DFT results

With r²SCAN+rVV10, we obtain for orthorhombic Ba<sub>2</sub>InTiS<sub>5</sub> in Cmc2<sub>1</sub> an electrons per atom (filled shells, Ba 5p) of 6.0, a band centre from the valence band top (filled shells, Ba 5p) of -13.13 eV, an electrons per atom (filled shells, In 5s) of 0.9, a band centre from the valence band top (filled shells, In 5s) of -7.78 eV, an electrons per atom (filled shells, In 5p) of 1.6 and an electrons per atom (filled shells, Ti 3d) of 2.6.
With r²SCAN + SOC, we obtain for tetragonal Cr<sub>3</sub>Rh<sub>4</sub>Ge in I4/mmm a magnetic anisotropy constant of -2.50 MJ/m³ and a magnetic anisotropy energy of -0.57 meV per magnetic atom.
With r2SCAN, we obtain for ZrIr in Cmcm a calculated band gap of 0.0 eV.
With r2SCAN, we obtain for hexagonal Ga<sub>4</sub>Al<sub>3</sub> in P6<sub>3</sub>/m a states at the Fermi level per eV per atom of its element (Ga 4s) of 0.099, a states at the Fermi level per eV per atom of its element (Ga 4p) of 0.27 and a states at the Fermi level per eV per atom of its element (Al 3p) of 0.23.
Calculations on MnTiO3 in C2/m with r²SCAN + SOC yield a magnetic anisotropy constant of 0.23 MJ/m³ and a magnetic anisotropy energy of 0.085 meV per magnetic atom.
Calculations on Sn4SbP2 in R-3m with r²SCAN+rVV10 yield a band centre from the Fermi level (filled shells, Sb 5p) of -3.03 eV, an electrons per atom (filled shells, P 3p) of 3.7 and a band centre from the Fermi level (filled shells, P 3p) of -3.51 eV.
With r2SCAN, we obtain for monoclinic Y<sub>2</sub>Au<sub>6</sub>In in C2/m an absorption of a small sphere in water (400 to 700 nm) of 20 μm²/μm³ and an absorption of a small sphere in water (700 to 1350 nm) of 4.8 μm²/μm³.
Calculations on orthorhombic Mg<sub>2</sub>Ni<sub>3</sub>Ge<sub>2</sub> in Pmma with r2SCAN yield a volume of 15 Å³ per atom.
With r2SCAN, we obtain for triclinic CuZn<sub>3</sub>InS<sub>5</sub> in P1 an electrons per atom (filled shells, In 5p) of 1.6, an electrons per atom (filled shells, S 3p) of 5.0 and a band centre from the valence band top (filled shells, S 3p) of -3.61 eV.
With r2SCAN, we obtain for orthorhombic CaMg<sub>2</sub>Cu in Cmcm an elastic constant (C11) of 55.7 GPa, an elastic constant (C12) of 31.9 GPa, an elastic constant (C13) of 37.5 GPa, an elastic constant (C22) of 56.4 GPa, an elastic constant (C23) of 24.5 GPa and an elastic constant (C33) of 67.5 GPa.
Calculations on W3MoSe4S4 in P3m1 with HSE06 yield a calculated band gap of 1.2 eV.
Calculations on rhombohedral TlGdSeS in R3m with r²SCAN+rVV10 shifted to the HSE06 gap yield a refractive index at long wavelengths of 2.67, an electronic permittivity of 7.15, a refractive index at 589 nm of 2.90, a birefringence at long wavelengths of 0.062, a birefringence at 589 nm of 0.073 and an onset of direct absorption at 1 per μm of 2.93 eV.